First-principles data

We ran vdW-DF2 on a (110) film of InN₂Sc (thickness ≈ 9 Å, indexed as {100} in the underlying cubic cell, Al substituted for the outermost Sc) and found that its electron affinity is 4.37 eV.